DFT-HSE06 predicts that a Ti-on-Ta substitution (site 1 of 2) in rhombohedral Ta₄Cr₃C₇ [R3] (1 in every 8 substituted) (remark: doubtful: the cell isn't fully relaxed) has a density of states within about 0.4 eV of the Fermi energy of 0.121 states/eV per atom, an electron spin polarization in an energy window around E_F of -4.98 %, a M_tot per cell of 16.41 Bohr magnetons and a largest atomic spin magnetic moment of 2.577 Bohr magnetons.
optB86b-vdW predicts that a Pt-on-Zr substitution in 1T-ZrTe₂ (1 in every 9 substituted) (remark: doubtful) has a density of states within about 0.4 eV of the Fermi energy of 0.348 states/eV per atom.
OFR2 gives a neutral Ni-on-Ga antisite defect in cubic MgRuNiGa [F-43m] (32-atom supercell) a density of states within about 0.4 eV of the Fermi energy of 0.578 states/eV per atom.
DFT-r2SCAN gives a neutral vacancy on the Cu sublattice in tetragonal TiRhCu₂ [P4/mmm] (32-atom supercell) a density of states within about 0.4 eV of the Fermi energy of 0.825 states/eV per atom.
DFT-HSE06 gives a S-on-O substitution (site 7 of 8) in monoclinic CaLa₃Ti₄O₁₂ [Pm] (1 in every 24 substituted) (remark: doubtful: the cells may differ in a second way, such as a distortion that only some of them made, so their differences needn't come from the stated change) a density of states within about 0.4 eV of the Fermi energy of 0.265 states/eV per atom.
DFT-HSE06 predicts that a Lu-on-U substitution in cubic UNi₄Zn [F-43m] (1 in every 4 substituted) has a density of states within about 0.4 eV of the Fermi energy of 0.609 states/eV per atom.
DFT-PBEsol predicts that a Li-on-Cu substitution in tetragonal Au₃Cu₂ [I4/mmm] (1 in every 10 substituted) has a density of states within about 0.4 eV of the Fermi energy of 0.257 states/eV per atom.
DFT-HSE06 predicts that a Hf-on-Ti substitution in tetragonal TiVAl₂ [P4/mmm] (1 in every 9 substituted) has a density of states within about 0.4 eV of the Fermi energy of 0.450 states/eV per atom.
DFT-HSE06 predicts that a Zr-on-Ta substitution in tetragonal TaVAl₆ [P4/mmm] (1 in every 4 substituted) has a density of states within about 0.4 eV of the Fermi energy of 0.161 states/eV per atom.
DFT-HSE06 gives a Sc-on-Ti substitution in rhombohedral TiW₆ [R-3m] (1 in every 4 substituted) a density of states within about 0.4 eV of the Fermi energy of 0.406 states/eV per atom.
r²SCAN+SOC gives a Sb-on-As substitution (4-fold site) in orthorhombic Ca₂Cu₄GeAs₃ [C222] (1 in every 9 substituted) a density of states within about 0.4 eV of the Fermi energy of 0.263 states/eV per atom.
DFT-PBEsol predicts that monoclinic CrPd₃Pt [Cm] has a density of states within about 0.4 eV of the Fermi energy of 1.263 states/eV per atom, an electron spin polarization in an energy window around E_F of 33.26 %, an isotropic shear modulus μ (Hill approximation) of 71.68 GPa, a Hill Young's modulus E_H of 192.0 GPa, a largest atomic spin magnetic moment of 2.686 Bohr magnetons and an energy relative to the composition-weighted average of CrPd₄ and CrPt₄ in their I4/m forms of -10.82 meV/atom.
HSEsol predicts that hexagonal ZrNbN₂ [P6₃mc] has a density of states within about 0.4 eV of the Fermi energy of 0.338 states/eV per atom.
DFT-r2SCAN gives tetragonal BaMg₈Al₄ [I4/mmm] a density of states within about 0.4 eV of the Fermi energy of 0.361 states/eV per atom.
SOGGA predicts that L12 VPt₃ has a density of states within about 0.4 eV of the Fermi energy of 1.012 states/eV per atom, an electron spin polarization in an energy window around E_F of 67.06 % and a largest atomic spin magnetic moment of 1.397 Bohr magnetons. Measurements on VPt3 (phase not stated) find an ordered moment of 1 μB (for V, 1.7 K, atomically ordered).
DFT-PBEsol predicts that a Ni-on-Al substitution in Ta₂AlC MAX phase [P6₃/mmc] (1 in every 8 substituted) has a density of states within about 0.4 eV of the Fermi energy of 0.386 states/eV per atom.
DFT-PBEsol gives Al substituting for V in WV2O6 [P42/mnm] (1 in 8) a density of states within about 0.4 eV of the Fermi energy of 0.492 states/eV per atom, an electron spin polarization in an energy window around E_F of 48.61 %, a M_tot per cell of 13.03 Bohr magnetons and a largest atomic spin magnetic moment of 1.344 Bohr magnetons.
TM predicts that a neutral vacancy on the Br sublattice (4-fold site) in tetragonal RbAgBr₃ [I4/m] (30-atom supercell) has a density of states within about 0.4 eV of the Fermi energy of 0.298 states/eV per atom.
r²SCAN+D3(BJ) gives a neutral Pt-on-Se antisite (site 4 of 6) in Hf4PtSe6Te4 [P3m1] (45-atom cell) (remark: doubtful: the average over energy may be far from the value at the Fermi level itself, and can even change the other way) a density of states within about 0.4 eV of the Fermi energy of 0.144 states/eV per atom.
DFT-PBEsol gives tetragonal La₂Au₃AgAl₄ [P-4m2] a density of states within about 0.4 eV of the Fermi energy of 0.553 states/eV per atom.
DFT-PBEsol gives Si substituting for C in Hf2Ti2CN3 [P4/mmm] (1 in 4) a density of states within about 0.4 eV of the Fermi energy of 0.373 states/eV per atom.
r²SCAN+SOC gives Mo substituting for Zr (site 3 of 3) in HfZr3C2N2 [Pmm2] (1 in 12) a density of states within about 0.4 eV of the Fermi energy of 0.253 states/eV per atom.
DFT-PBEsol gives Ag substituting for Zn in Sc4CoZnGa2 [R-3m] (1 in 4) a density of states within about 0.4 eV of the Fermi energy of 0.592 states/eV per atom, an electron spin polarization in an energy window around E_F of 2.72 %, a M_tot per cell of 2.085 Bohr magnetons and a largest atomic spin magnetic moment of 0.923 Bohr magnetons.
SCAN+rVV10 gives monoclinic Y₂Pt₈P [Cm] a density of states within about 0.4 eV of the Fermi energy of 0.418 states/eV per atom.